DFT results

Formula, Space group, System, Method, Remark, Result
Co4Pt2Al3Ga3, Pmmm, 1 + 1 superlattice, SevenNet-0 (machine-learned potential), doubtful: it relaxed to a cell whose proportions differ from the given one's by over 8%, bulk modulus B0 168 GPa
CoAlSi, "P4/nmm, No. 129", -, PET-OMat-S (machine-learned potential), -, elastic modulus C44 70.80 GPa; highest Γ-point phonon frequency of the simulation cell 433.7 cm^-1; Poisson's ratio (Voigt–Reuss–Hill average) 0.273; longitudinal wave speed cL in a polycrystal 7.240 km s⁻¹; polycrystalline transverse sound velocity 4.049 km s⁻¹; Debye temperature ΘD from the average sound velocity 565.0 K